Relaxed structures from a DFT study of WOF4 adsorbed on Si-terminated tetragonal WSi2(112) precovered with 3.2 N(CH3)2 per nm²

They can include metastable forms and reference structures, such as a clean host or a free molecule. Learned potentials proposed many of the starting structures, and made any amorphous part.

A slab (C8F4H24N4OSi60W25), relaxed in rev-vdW-DF2 with the first 48 atoms held:
126
Lattice="12.8777 0 0 -3.2607 9.6582 0 0 0 27.5" pbc="T T F"
Si 3.079 3.092 6
Si 9.518 3.092 6
Si -0.154 6.311 6
Si 6.285 6.311 6
Si 3.051 9.531 6
Si 9.49 9.531 6
Si 5.51 2.3 6.67
Si 11.949 2.3 6.67
Si 2.276 5.519 6.67
Si 8.715 5.519 6.67
Si -0.957 8.739 6.67
Si 5.482 8.739 6.67
W 1.479 1.485 7.322
W 7.918 1.485 7.322
W 4.685 4.705 7.322
W 11.124 4.705 7.322
W 1.451 7.924 7.322
W 7.89 7.924 7.322
Si 3.887 0.671 7.973
Si 10.326 0.671 7.973
Si 0.654 3.89 7.973
Si 7.093 3.89 7.973
Si 3.86 7.109 7.973
Si 10.299 7.109 7.973
Si 3.085 3.098 8.643
Si 9.524 3.098 8.643
Si -0.148 6.317 8.643
Si 6.29 6.317 8.643
Si 3.057 9.537 8.643
Si 9.496 9.537 8.643
W 5.493 2.283 9.294
W 11.932 2.283 9.294
W 2.26 5.503 9.294
W 8.699 5.503 9.294
W -0.973 8.722 9.294
W 5.465 8.722 9.294
Si 1.462 1.468 9.946
Si 7.901 1.468 9.946
Si 4.668 4.688 9.946
Si 11.107 4.688 9.946
Si 1.435 7.907 9.946
Si 7.874 7.907 9.946
Si 3.893 0.676 10.616
Si 10.332 0.676 10.616
Si 0.66 3.896 10.616
Si 7.099 3.896 10.616
Si 3.866 7.115 10.616
Si 10.304 7.115 10.616
W 9.494 9.532 11.249
W 3.082 3.088 11.256
W 9.524 3.096 11.263
W -0.149 6.316 11.268
W 6.284 6.318 11.266
W 3.049 9.532 11.261
Si 5.515 2.299 11.881
Si 11.943 2.3 11.879
Si 2.273 5.53 11.87
Si 8.709 5.519 11.882
Si -0.948 8.734 11.862
Si 5.474 8.749 11.89
Si 7.893 1.443 12.822
Si 1.443 1.461 12.755
Si 4.672 4.668 12.77
Si 11.107 4.68 12.787
Si 1.437 7.902 12.781
Si 7.878 7.892 12.771
W 10.322 7.133 13.15
W 3.917 0.709 13.172
W 10.359 0.693 13.161
W 0.676 3.906 13.16
W 7.11 3.905 13.155
W 3.888 7.134 13.159
Si 3.049 3.029 13.862
Si 9.499 3.032 13.865
Si -0.17 6.271 13.89
Si 6.29 6.257 13.867
Si 3.044 9.485 13.881
Si 9.453 9.483 13.851
Si 2.47 5.435 14.332
Si -0.955 8.808 14.319
Si 5.624 2.327 14.533
Si 12.092 2.275 14.522
Si 8.951 5.405 14.51
Si 5.735 8.633 14.529
N -0.645 2.14 16.24
N 5.401 2.437 16.244
N 8.978 5.47 16.246
H 8.642 7.554 16.239
H 8.613 1.075 16.312
N 5.569 8.636 16.265
H 11.015 0.422 16.416
H 3.986 0.879 16.366
H 0.65 3.795 16.384
H 6.698 4.088 16.417
H 9.187 3.4 16.598
H 5.736 6.553 16.561
F 1.853 8.201 16.661
C 8.334 0.19 16.905
C 8.978 6.762 16.924
H 7.229 0.178 16.997
C 11.673 1.055 17.027
C 4.427 1.663 16.994
C 0.263 2.979 17.007
C 6.006 3.497 17.032
C 5.269 7.433 17.028
C 9.336 4.361 17.115
H 4.181 7.243 17.104
H 9.981 7.032 17.303
F -0.635 8.431 17.315
H 12.481 0.42 17.444
H 3.612 2.315 17.366
H 1.122 2.388 17.382
H 5.227 4.175 17.434
H 10.392 4.42 17.434
F 1.866 5.777 17.515
H 8.281 6.735 17.782
H 8.764 0.296 17.918
H 4.902 1.184 17.871
H 11.088 1.453 17.877
H 6.561 3.076 17.891
H -0.253 3.42 17.877
W 0.751 7.262 17.867
H 8.704 4.364 18.023
F -0.626 5.998 18.119
H 5.678 7.53 18.05
O 1.198 7.802 19.406

A slab (C8F4H24N4OSi60W25, net moment 0.4 μB), relaxed in rev-vdW-DF2 with the first 48 atoms held:
126
Lattice="12.8777 0 0 -3.2607 9.6582 0 0 0 27.5" pbc="T T F"
Si 3.079 3.092 6
Si 9.518 3.092 6
Si -0.154 6.311 6
Si 6.285 6.311 6
Si 3.051 9.531 6
Si 9.49 9.531 6
Si 5.51 2.3 6.67
Si 11.949 2.3 6.67
Si 2.276 5.519 6.67
Si 8.715 5.519 6.67
Si -0.957 8.739 6.67
Si 5.482 8.739 6.67
W 1.479 1.485 7.322
W 7.918 1.485 7.322
W 4.685 4.705 7.322
W 11.124 4.705 7.322
W 1.451 7.924 7.322
W 7.89 7.924 7.322
Si 3.887 0.671 7.973
Si 10.326 0.671 7.973
Si 0.654 3.89 7.973
Si 7.093 3.89 7.973
Si 3.86 7.109 7.973
Si 10.299 7.109 7.973
Si 3.085 3.098 8.643
Si 9.524 3.098 8.643
Si -0.148 6.317 8.643
Si 6.29 6.317 8.643
Si 3.057 9.537 8.643
Si 9.496 9.537 8.643
W 5.493 2.283 9.294
W 11.932 2.283 9.294
W 2.26 5.503 9.294
W 8.699 5.503 9.294
W -0.973 8.722 9.294
W 5.465 8.722 9.294
Si 1.462 1.468 9.946
Si 7.901 1.468 9.946
Si 4.668 4.688 9.946
Si 11.107 4.688 9.946
Si 1.435 7.907 9.946
Si 7.874 7.907 9.946
Si 3.893 0.676 10.616
Si 10.332 0.676 10.616
Si 0.66 3.896 10.616
Si 7.099 3.896 10.616
Si 3.866 7.115 10.616
Si 10.304 7.115 10.616
W 9.494 9.533 11.249
W 3.082 3.088 11.256
W 9.524 3.096 11.263
W -0.149 6.316 11.268
W 6.284 6.318 11.265
W 3.049 9.532 11.261
Si 5.515 2.299 11.881
Si 11.943 2.3 11.88
Si 2.273 5.529 11.87
Si 8.709 5.519 11.882
Si -0.949 8.735 11.861
Si 5.474 8.749 11.891
Si 7.893 1.442 12.822
Si 1.443 1.462 12.754
Si 4.672 4.668 12.769
Si 11.107 4.68 12.787
Si 1.437 7.903 12.78
Si 7.878 7.891 12.772
W 10.322 7.133 13.15
W 3.917 0.709 13.172
W 10.359 0.693 13.161
W 0.676 3.906 13.16
W 7.11 3.905 13.155
W 3.888 7.135 13.159
Si 3.049 3.029 13.863
Si 9.5 3.031 13.865
Si -0.17 6.271 13.89
Si 6.29 6.257 13.868
Si 3.043 9.484 13.882
Si 9.454 9.482 13.85
Si 2.468 5.437 14.33
Si -0.95 8.803 14.318
Si 5.622 2.328 14.534
Si 12.096 2.272 14.523
Si 8.955 5.403 14.511
Si 5.732 8.635 14.53
N -0.638 2.133 16.24
N 5.395 2.442 16.243
N 8.98 5.468 16.247
H 8.648 7.553 16.239
H 8.627 1.08 16.312
N 5.568 8.639 16.265
H 11.033 0.408 16.416
H 3.978 0.885 16.366
H 0.645 3.799 16.388
H 6.694 4.093 16.416
H 9.181 3.397 16.599
H 5.72 6.555 16.559
F 1.868 8.222 16.66
C 8.344 0.197 16.907
C 8.978 6.76 16.926
H 7.24 0.192 17.005
C 11.689 1.042 17.026
C 4.419 1.67 16.993
C 0.264 2.978 17.008
C 5.999 3.503 17.031
C 5.266 7.439 17.032
C 9.33 4.357 17.117
H 4.178 7.26 17.12
H 9.978 7.027 17.312
F -0.634 8.439 17.277
H 12.502 0.412 17.439
H 3.604 2.325 17.361
H 1.127 2.392 17.381
H 5.219 4.183 17.428
H 10.385 4.414 17.441
F 1.873 5.783 17.48
H 8.274 6.733 17.779
W 0.748 7.265 17.841
H 8.78 0.301 17.917
H 4.891 1.193 17.872
H 11.104 1.436 17.878
H 6.55 3.084 17.893
H -0.254 3.414 17.879
H 8.695 4.362 18.021
F -0.634 5.992 18.046
H 5.688 7.531 18.049
O 1.169 7.783 19.396

A slab (C8F4H24N4OSi60W25, net moment 0.4 μB), relaxed in rev-vdW-DF2 with the first 48 atoms held:
126
Lattice="12.8777 0 0 -3.2607 9.6582 0 0 0 27.5" pbc="T T F"
Si 3.079 3.092 6
Si 9.518 3.092 6
Si -0.154 6.311 6
Si 6.285 6.311 6
Si 3.051 9.531 6
Si 9.49 9.531 6
Si 5.51 2.3 6.67
Si 11.949 2.3 6.67
Si 2.276 5.519 6.67
Si 8.715 5.519 6.67
Si -0.957 8.739 6.67
Si 5.482 8.739 6.67
W 1.479 1.485 7.322
W 7.918 1.485 7.322
W 4.685 4.705 7.322
W 11.124 4.705 7.322
W 1.451 7.924 7.322
W 7.89 7.924 7.322
Si 3.887 0.671 7.973
Si 10.326 0.671 7.973
Si 0.654 3.89 7.973
Si 7.093 3.89 7.973
Si 3.86 7.109 7.973
Si 10.299 7.109 7.973
Si 3.085 3.098 8.643
Si 9.524 3.098 8.643
Si -0.148 6.317 8.643
Si 6.29 6.317 8.643
Si 3.057 9.537 8.643
Si 9.496 9.537 8.643
W 5.493 2.283 9.294
W 11.932 2.283 9.294
W 2.26 5.503 9.294
W 8.699 5.503 9.294
W -0.973 8.722 9.294
W 5.465 8.722 9.294
Si 1.462 1.468 9.946
Si 7.901 1.468 9.946
Si 4.668 4.688 9.946
Si 11.107 4.688 9.946
Si 1.435 7.907 9.946
Si 7.874 7.907 9.946
Si 3.893 0.676 10.616
Si 10.332 0.676 10.616
Si 0.66 3.896 10.616
Si 7.099 3.896 10.616
Si 3.866 7.115 10.616
Si 10.304 7.115 10.616
W 3.083 3.093 11.248
W 9.515 3.093 11.263
W -0.148 6.315 11.264
W 6.288 6.308 11.256
W 3.055 9.534 11.256
W 9.491 9.538 11.265
Si 5.514 2.3 11.874
Si 11.941 2.309 11.891
Si 2.274 5.52 11.879
Si 8.717 5.519 11.883
Si -0.961 8.739 11.88
Si 5.48 8.748 11.871
Si 1.47 1.456 12.774
Si 7.901 1.462 12.776
Si 4.653 4.677 12.767
Si 11.1 4.662 12.821
Si 1.434 7.899 12.789
Si 7.876 7.886 12.774
W 3.913 0.694 13.15
W 10.353 0.696 13.161
W 0.688 3.914 13.161
W 7.121 3.925 13.174
W 3.882 7.13 13.16
W 10.316 7.125 13.154
Si 3.055 3.046 13.85
Si 9.511 3.043 13.883
Si 6.259 6.249 13.866
Si -0.174 6.252 13.868
Si 3.041 9.488 13.872
Si 9.496 9.476 13.864
Si 5.564 2.305 14.349
Si 5.665 8.661 14.336
Si -0.673 2.195 14.528
Si 2.426 5.493 14.521
Si 8.852 5.528 14.532
Si -0.731 8.629 14.507
H 2.115 1.126 16.22
N 2.554 5.38 16.243
N 8.646 5.615 16.245
N -0.72 8.716 16.244
N 12.043 2.193 16.264
H -1.067 4.29 16.318
H 1.339 3.663 16.424
H 7.363 3.947 16.388
H 3.839 7.041 16.378
H 9.864 7.327 16.416
H 12.212 0.109 16.558
H -0.416 6.661 16.616
C 2.504 0.358 16.904
F 8.28 1.567 16.919
C 11.536 3.401 16.906
C 11.737 0.987 17.021
H 10.431 3.38 16.993
C 1.983 4.306 17.038
C 7.718 4.787 16.998
C 3.446 6.235 17.01
C 9.186 6.715 17.028
H 10.65 0.795 17.083
C -0.315 7.633 17.125
O 2.657 9.6 17.092
H 3.507 0.674 17.249
H 6.839 5.378 17.327
H 4.301 5.657 17.412
H 8.371 7.363 17.406
H 0.738 7.744 17.444
H 2.784 3.68 17.48
F 5.342 8.817 17.708
H 1.834 0.313 17.782
H -0.917 3.505 17.921
H 8.206 4.377 17.9
H 1.381 4.716 17.87
H 9.744 6.33 17.902
H 2.913 6.685 17.868
W 7.245 0.439 18.028
H 12.136 1.083 18.047
H -0.949 7.615 18.03
F 6.709 2.026 18.892
F 3.793 9.269 19.705

A slab (C8F4H24N4OSi60W25), relaxed in rev-vdW-DF2 with the first 48 atoms held:
126
Lattice="12.8777 0 0 -3.2607 9.6582 0 0 0 27.5" pbc="T T F"
Si 3.079 3.092 6
Si 9.518 3.092 6
Si -0.154 6.311 6
Si 6.285 6.311 6
Si 3.051 9.531 6
Si 9.49 9.531 6
Si 5.51 2.3 6.67
Si 11.949 2.3 6.67
Si 2.276 5.519 6.67
Si 8.715 5.519 6.67
Si -0.957 8.739 6.67
Si 5.482 8.739 6.67
W 1.479 1.485 7.322
W 7.918 1.485 7.322
W 4.685 4.705 7.322
W 11.124 4.705 7.322
W 1.451 7.924 7.322
W 7.89 7.924 7.322
Si 3.887 0.671 7.973
Si 10.326 0.671 7.973
Si 0.654 3.89 7.973
Si 7.093 3.89 7.973
Si 3.86 7.109 7.973
Si 10.299 7.109 7.973
Si 3.085 3.098 8.643
Si 9.524 3.098 8.643
Si -0.148 6.317 8.643
Si 6.29 6.317 8.643
Si 3.057 9.537 8.643
Si 9.496 9.537 8.643
W 5.493 2.283 9.294
W 11.932 2.283 9.294
W 2.26 5.503 9.294
W 8.699 5.503 9.294
W -0.973 8.722 9.294
W 5.465 8.722 9.294
Si 1.462 1.468 9.946
Si 7.901 1.468 9.946
Si 4.668 4.688 9.946
Si 11.107 4.688 9.946
Si 1.435 7.907 9.946
Si 7.874 7.907 9.946
Si 3.893 0.676 10.616
Si 10.332 0.676 10.616
Si 0.66 3.896 10.616
Si 7.099 3.896 10.616
Si 3.866 7.115 10.616
Si 10.304 7.115 10.616
W 9.497 9.528 11.249
W 3.084 3.091 11.27
W 9.517 3.096 11.256
W -0.153 6.323 11.258
W 6.298 6.314 11.263
W 3.045 9.538 11.258
Si 5.512 2.297 11.88
Si 11.946 2.309 11.879
Si 2.275 5.527 11.881
Si 8.719 5.51 11.915
Si -0.962 8.742 11.87
Si 5.478 8.753 11.885
Si 7.893 1.446 12.83
Si 1.45 1.459 12.781
Si 4.667 4.684 12.793
Si 11.092 4.672 12.798
Si 1.444 7.898 12.765
Si 7.884 7.896 12.757
W 10.361 0.7 13.146
W 0.666 3.905 13.142
W 3.887 7.133 13.131
W 3.916 0.709 13.187
W 7.11 3.907 13.173
W 10.33 7.136 13.162
Si 9.466 9.491 13.846
Si 9.509 3.032 13.873
Si 3.036 3.072 13.874
Si -0.143 6.241 13.865
Si 6.276 6.271 13.862
Si 3.044 9.462 13.878
Si -0.843 8.701 14.341
Si -0.757 2.263 14.524
Si 5.606 2.311 14.535
Si 8.855 5.433 14.474
Si 2.464 5.481 14.506
Si 5.738 8.651 14.506
H 1.587 7.6 16.112
N -0.621 2.102 16.234
N 2.443 5.671 16.239
N 5.623 8.7 16.236
H 8.726 1.151 16.264
N 5.517 2.291 16.266
H 11.111 0.334 16.404
H 4.028 0.802 16.375
H 0.607 3.802 16.386
H 6.964 3.806 16.449
F -1.409 5.575 16.544
H 5.65 6.61 16.539
H 3.44 3.872 16.663
C 8.454 0.276 16.875
C 1.758 6.801 16.851
H 7.355 0.281 17.014
C 11.712 1.012 17.025
C 4.683 1.386 17.038
C 0.245 2.972 17.008
F 9.804 7.531 17.024
C 6.36 3.148 17.086
C 5.418 7.537 17.081
F 9.63 3.836 17.203
C 3.034 4.749 17.187
H 0.78 6.502 17.274
H 1.115 2.405 17.394
W 9.817 5.699 17.44
H 4.372 7.483 17.435
H 12.529 0.423 17.483
H 5.297 0.68 17.631
H 4.048 1.947 17.75
H 7.045 2.554 17.718
H 3.864 5.228 17.741
F 7.956 5.802 17.695
H 2.366 7.228 17.67
H 11.076 1.409 17.836
H 5.748 3.779 17.756
H 8.926 0.385 17.866
H -0.296 3.394 17.874
H 2.295 4.405 17.934
H 6.08 7.584 17.963
O 10.352 5.726 19.056

A slab (C8F4H24N4OSi60W25), relaxed in rev-vdW-DF2 with the first 48 atoms held:
126
Lattice="12.8777 0 0 -3.2607 9.6582 0 0 0 27.5" pbc="T T F"
Si 3.079 3.092 6
Si 9.518 3.092 6
Si -0.154 6.311 6
Si 6.285 6.311 6
Si 3.051 9.531 6
Si 9.49 9.531 6
Si 5.51 2.3 6.67
Si 11.949 2.3 6.67
Si 2.276 5.519 6.67
Si 8.715 5.519 6.67
Si -0.957 8.739 6.67
Si 5.482 8.739 6.67
W 1.479 1.485 7.322
W 7.918 1.485 7.322
W 4.685 4.705 7.322
W 11.124 4.705 7.322
W 1.451 7.924 7.322
W 7.89 7.924 7.322
Si 3.887 0.671 7.973
Si 10.326 0.671 7.973
Si 0.654 3.89 7.973
Si 7.093 3.89 7.973
Si 3.86 7.109 7.973
Si 10.299 7.109 7.973
Si 3.085 3.098 8.643
Si 9.524 3.098 8.643
Si -0.148 6.317 8.643
Si 6.29 6.317 8.643
Si 3.057 9.537 8.643
Si 9.496 9.537 8.643
W 5.493 2.283 9.294
W 11.932 2.283 9.294
W 2.26 5.503 9.294
W 8.699 5.503 9.294
W -0.973 8.722 9.294
W 5.465 8.722 9.294
Si 1.462 1.468 9.946
Si 7.901 1.468 9.946
Si 4.668 4.688 9.946
Si 11.107 4.688 9.946
Si 1.435 7.907 9.946
Si 7.874 7.907 9.946
Si 3.893 0.676 10.616
Si 10.332 0.676 10.616
Si 0.66 3.896 10.616
Si 7.099 3.896 10.616
Si 3.866 7.115 10.616
Si 10.304 7.115 10.616
W 9.498 9.531 11.248
W 3.083 3.092 11.254
W 9.52 3.096 11.251
W -0.151 6.314 11.252
W 6.289 6.32 11.266
W 3.053 9.537 11.265
Si 5.509 2.309 11.885
Si 11.95 2.297 11.867
Si 2.279 5.521 11.919
Si 8.707 5.524 11.883
Si -0.949 8.739 11.875
Si 5.478 8.743 11.885
Si 1.449 1.46 12.781
Si 7.896 1.451 12.81
Si 4.652 4.677 12.81
Si 11.103 4.677 12.77
Si 1.435 7.89 12.797
Si 7.873 7.895 12.797
W 10.36 0.696 13.144
W 0.667 3.91 13.146
W 3.917 0.71 13.175
W 7.118 3.912 13.161
W 3.883 7.13 13.151
W 10.329 7.13 13.161
Si 9.498 3.024 13.842
Si 3.036 3.066 13.862
Si -0.167 6.26 13.865
Si 6.272 6.263 13.875
Si 3.054 9.49 13.872
Si 9.455 9.492 13.852
Si -0.905 8.768 14.347
Si 5.614 2.344 14.537
Si 12.027 2.331 14.488
Si 8.974 5.405 14.525
Si 2.339 5.514 14.497
Si 5.667 8.667 14.523
N 12.116 2.224 16.207
N 5.396 2.394 16.252
H 0.662 3.755 16.326
N 9.145 5.336 16.252
N 5.667 8.715 16.268
H 4.278 0.609 16.374
H 10.755 0.637 16.365
H 7.573 0.679 16.358
H 6.352 4.267 16.43
H 9.764 7.348 16.391
H 8.58 3.31 16.48
H 6.897 7.013 16.502
F 2.057 8.073 16.489
C 8.165 0.035 17.026
C 11.507 1.159 16.972
C 4.522 1.488 16.982
C 0.214 2.985 16.964
C 5.744 3.575 17.03
C 9.077 4.115 17.042
C 9.745 6.435 17.001
F 0.363 6.196 17.14
F 4.039 6.446 17.135
C 6.504 7.857 17.09
H 12.27 0.423 17.301
H 3.578 1.996 17.264
H 1.023 2.332 17.343
H 10.093 3.772 17.315
H 10.783 6.197 17.3
H 4.832 4.107 17.352
W 2.197 6.473 17.471
H 7.368 8.407 17.508
H 8.826 0.687 17.629
H 4.207 9.191 17.722
H -0.258 3.482 17.831
H 5.015 1.145 17.909
H 11.02 1.558 17.881
H 6.309 3.289 17.935
F 2.358 4.637 17.851
H 9.16 6.634 17.917
H 5.926 7.444 17.933
H 8.508 4.286 17.973
O 2.163 7.12 19.046

A slab (C8F4H24N4OSi60W25, net moment 0.8 μB), relaxed in rev-vdW-DF2 with the first 48 atoms held:
126
Lattice="12.8777 0 0 -3.2607 9.6582 0 0 0 27.5" pbc="T T F"
Si 3.079 3.092 6
Si 9.518 3.092 6
Si -0.154 6.311 6
Si 6.285 6.311 6
Si 3.051 9.531 6
Si 9.49 9.531 6
Si 5.51 2.3 6.67
Si 11.949 2.3 6.67
Si 2.276 5.519 6.67
Si 8.715 5.519 6.67
Si -0.957 8.739 6.67
Si 5.482 8.739 6.67
W 1.479 1.485 7.322
W 7.918 1.485 7.322
W 4.685 4.705 7.322
W 11.124 4.705 7.322
W 1.451 7.924 7.322
W 7.89 7.924 7.322
Si 3.887 0.671 7.973
Si 10.326 0.671 7.973
Si 0.654 3.89 7.973
Si 7.093 3.89 7.973
Si 3.86 7.109 7.973
Si 10.299 7.109 7.973
Si 3.085 3.098 8.643
Si 9.524 3.098 8.643
Si -0.148 6.317 8.643
Si 6.29 6.317 8.643
Si 3.057 9.537 8.643
Si 9.496 9.537 8.643
W 5.493 2.283 9.294
W 11.932 2.283 9.294
W 2.26 5.503 9.294
W 8.699 5.503 9.294
W -0.973 8.722 9.294
W 5.465 8.722 9.294
Si 1.462 1.468 9.946
Si 7.901 1.468 9.946
Si 4.668 4.688 9.946
Si 11.107 4.688 9.946
Si 1.435 7.907 9.946
Si 7.874 7.907 9.946
Si 3.893 0.676 10.616
Si 10.332 0.676 10.616
Si 0.66 3.896 10.616
Si 7.099 3.896 10.616
Si 3.866 7.115 10.616
Si 10.304 7.115 10.616
W 9.525 3.091 11.247
W 3.077 3.098 11.27
W -0.15 6.312 11.27
W 6.287 6.315 11.252
W 3.057 9.534 11.261
W 9.492 9.535 11.262
Si 5.503 2.306 11.893
Si 11.95 2.302 11.867
Si 2.274 5.519 11.893
Si 8.71 5.521 11.878
Si -0.958 8.75 11.859
Si 5.478 8.735 11.884
Si 1.468 1.462 12.775
Si 7.907 1.451 12.766
Si 4.673 4.666 12.795
Si 11.094 4.68 12.76
Si 1.444 7.89 12.766
Si 7.866 7.886 12.785
W 7.128 3.908 13.139
W 10.313 7.128 13.146
W 3.907 0.684 13.153
W 10.352 0.689 13.165
W 0.678 3.92 13.173
W 3.886 7.13 13.163
Si 9.497 3.047 13.841
Si 3.09 3.032 13.894
Si 6.276 6.228 13.857
Si -0.194 6.254 13.886
Si 3.034 9.464 13.863
Si 9.479 9.467 13.867
Si 12.044 2.279 14.328
Si -0.801 8.667 14.396
Si 5.835 2.161 14.524
Si 8.905 5.446 14.512
Si 2.474 5.467 14.532
Si 5.697 8.644 14.526
N 8.966 5.348 16.241
N 2.197 5.53 16.249
O -0.987 8.765 16.195
N 5.841 2.218 16.259
H 5.511 4.298 16.268
H 2.631 7.591 16.332
N 5.798 8.589 16.256
H 9.978 0.823 16.376
H 8.222 3.378 16.43
H 9.579 7.347 16.403
H 1.573 3.522 16.471
H 4.898 6.69 16.47
H 6.354 0.201 16.59
C 5.367 3.425 16.925
C 2.091 6.825 16.907
C 8.756 4.138 17.02
C 1.453 4.499 16.956
H 0.367 4.732 16.987
C 9.493 6.447 17.03
H 1.032 7.139 16.993
C 6.455 9.636 17.027
F 0.272 0.828 17.137
C 5.906 1.052 17.125
C 5.451 7.431 17.065
H 4.295 3.357 17.185
H 9.72 3.712 17.362
H 10.492 6.209 17.448
H 4.918 0.749 17.513
H 6.361 6.948 17.47
H 7.384 9.266 17.499
W -1.417 9.565 17.721
H 9.047 0.344 17.829
F 2.594 1.616 17.929
H 5.935 3.597 17.857
H 8.152 4.362 17.918
H 8.824 6.675 17.879
H 2.507 6.781 17.928
H 4.818 7.729 17.92
H 6.55 1.271 17.998
H 1.816 4.417 17.995
F -2.563 8.676 18.911
F -0.015 8.943 18.85

A slab (C8H24N4Si60W24), relaxed in rev-vdW-DF2 with the first 48 atoms held:
120
Lattice="12.8777 0 0 -3.2607 9.6582 0 0 0 27.5" pbc="T T F"
Si 3.079 3.092 6
Si 9.518 3.092 6
Si -0.154 6.311 6
Si 6.285 6.311 6
Si 3.051 9.531 6
Si 9.49 9.531 6
Si 5.51 2.3 6.67
Si 11.949 2.3 6.67
Si 2.276 5.519 6.67
Si 8.715 5.519 6.67
Si -0.957 8.739 6.67
Si 5.482 8.739 6.67
W 1.479 1.485 7.322
W 7.918 1.485 7.322
W 4.685 4.705 7.322
W 11.124 4.705 7.322
W 1.451 7.924 7.322
W 7.89 7.924 7.322
Si 3.887 0.671 7.973
Si 10.326 0.671 7.973
Si 0.654 3.89 7.973
Si 7.093 3.89 7.973
Si 3.86 7.109 7.973
Si 10.299 7.109 7.973
Si 3.085 3.098 8.643
Si 9.524 3.098 8.643
Si -0.148 6.317 8.643
Si 6.29 6.317 8.643
Si 3.057 9.537 8.643
Si 9.496 9.537 8.643
W 5.493 2.283 9.294
W 11.932 2.283 9.294
W 2.26 5.503 9.294
W 8.699 5.503 9.294
W -0.973 8.722 9.294
W 5.465 8.722 9.294
Si 1.462 1.468 9.946
Si 7.901 1.468 9.946
Si 4.668 4.688 9.946
Si 11.107 4.688 9.946
Si 1.435 7.907 9.946
Si 7.874 7.907 9.946
Si 3.893 0.676 10.616
Si 10.332 0.676 10.616
Si 0.66 3.896 10.616
Si 7.099 3.896 10.616
Si 3.866 7.115 10.616
Si 10.304 7.115 10.616
W 3.08 3.095 11.269
W 9.523 3.092 11.251
W -0.151 6.311 11.258
W 6.29 6.314 11.256
W 3.05 9.536 11.265
W 9.493 9.533 11.258
Si 5.505 2.302 11.887
Si 11.952 2.298 11.876
Si 2.269 5.527 11.891
Si 8.712 5.522 11.876
Si -0.956 8.746 11.875
Si 5.481 8.738 11.879
Si 7.904 1.448 12.78
Si 1.46 1.46 12.77
Si 4.676 4.671 12.781
Si 11.094 4.681 12.762
Si 1.44 7.887 12.787
Si 7.872 7.892 12.798
W 3.914 0.701 13.174
W 10.351 0.691 13.165
W 0.675 3.917 13.162
W 7.125 3.905 13.154
W 3.889 7.13 13.159
W 10.322 7.13 13.155
Si 9.496 3.05 13.844
Si 3.079 3.051 13.873
Si -0.169 6.245 13.875
Si 6.276 6.239 13.859
Si 3.057 9.478 13.869
Si 9.482 9.49 13.867
Si -0.796 8.668 14.348
Si 12.004 2.323 14.354
Si 5.765 2.215 14.526
Si 2.528 5.425 14.521
Si 8.891 5.456 14.509
Si 5.682 8.651 14.517
N 8.999 5.411 16.247
N 5.593 2.253 16.259
N 2.265 5.483 16.251
H 2.576 7.565 16.315
N 5.756 8.613 16.252
H 9.819 0.896 16.362
H 6.066 4.304 16.357
H 9.594 7.429 16.358
H 5.017 0.237 16.477
H 1.807 3.438 16.505
H 8.39 3.402 16.483
H 4.933 6.681 16.465
C 5.535 3.539 16.942
C 2.048 6.78 16.875
H 0.968 7.042 16.899
C 9.557 0.06 17.025
C 4.95 1.192 17.015
C 8.89 4.204 17.047
C 1.594 4.412 16.968
H 0.49 4.546 16.974
C 9.541 6.535 16.994
H 4.489 3.88 17.079
C 5.43 7.455 17.067
H 3.874 1.403 17.191
H 9.891 3.84 17.359
H 10.562 6.321 17.371
H 6.344 7.017 17.515
H 7.209 9.414 17.576
H 8.816 0.418 17.766
H 6.007 3.467 17.939
H 2.419 6.776 17.916
H 8.9 6.762 17.867
H 4.75 7.737 17.892
H 5.441 1.076 18
H 1.942 4.385 18.017
H 8.302 4.396 17.963
